{"compound": "cubic RuAl", "space_group": "Pm-3m, cubic", "system": "atomic hydrogen adsorbed on the (110) surface, bulk-terminated stepped (5 4 -1) surface, step edge along [1-11], terrace width 10.9 Å, one H per 10.3 Å of step length, step site coordinated to 1 Ru at the foot of the step and 1 Ru on the terrace", "method": "r2SCAN+rVV10 on rescaled PBEsol geometries", "remark": "not checked against measurements; run without spin, though a magnetic state may lie lower", "E − E(most stable terrace site) [eV]": 0.06}
{"compound": "Ru", "space_group": "P63/mmc", "system": "adsorbed atomic Br on the (0001) surface, unreconstructed, with the A step (close-packed, with a square microfacet), on the vicinal (01-19) surface with terraces 10.5 Å wide on average, between A and B steps in turn, one Br per 8.1 Å of step, with Br at the step, bonded to 2 Ru of the step's edge", "method": "r2SCAN+rVV10 on rescaled PBEsol geometries", "remark": "not checked against measurements", "E − E(most stable terrace site) [eV]": -0.20}
{"compound": "cubic NiAl", "space_group": "Pm-3m, cubic", "system": "atomic hydrogen adsorbed on the (110) surface, H at the step of the unreconstructed (5 4 -1) vicinal (step line [1-11], 10.5 Å terraces, 9.9 Å of step per H), neighbours 1 edge Ni and 1 edge Al", "method": "DFT (PBEsol)", "remark": "not checked against measurements", "E − E(most stable terrace site) [eV]": -0.03}